Calculated properties

Mg6Ni (No. 2), (101) facet, non-spin-polarized; r2SCAN meta-GGA; surface energy: 0.81 J m-2
ScAsTe (Pnma), (102) surface; r2SCAN+rVV10 (remark: may be polar); surface energy: 0.79 J m-2
half-Heusler LiInGe (F-43m), (331) surface; r2SCAN meta-GGA; surface energy: 0.71 J m-2
LiAlTiO4 (P4322), (001) surface; r2SCAN meta-GGA (remark: may be polar); surface energy: 1.47 J m-2